Simulation summary

a-SiO2, surface OH number density = 4.1 per nm², etch step (*O)SiF3 + HF(g) → *OH + SiF4(g) (HF breaking the last Si-O back bond; once the site has reacted with 2 HF), four-coordinate silicon site, initial bond distances 1.56, 1.57 and 1.57 Å to fluorine and 1.60 Å to oxygen, 1.45 nm² cell by transition-state theory on HSE06-D3(BJ)//r2SCAN+rVV10 (remark: r2SCAN+rVV10 missed its lab check on barriers; a lower path may exist; one patch of a glass that a learned potential made; one site of one small amorphous model; the surface is metastable, as it has a lower form) → log10 of the rate per empty site in s⁻¹ for gas-phase reactant at 1 Torr crossing the barrier at 25 °C -11.4, log10 of the rate per empty site in s⁻¹ for gas-phase reactant at 1 Torr crossing the barrier at 250 °C -5.5, log10 of the rate per empty site in s⁻¹ for gas-phase reactant at 1 Torr crossing the barrier at 600 °C -2.3, common logarithm of the elementary-step rate constant in s⁻¹ at 25 °C, referenced to the adsorbed state -9.0, common logarithm of the elementary-step rate constant in s⁻¹ at 250 °C, referenced to the adsorbed state 0.1, common logarithm of the elementary-step rate constant in s⁻¹ at 600 °C, referenced to the adsorbed state 5.0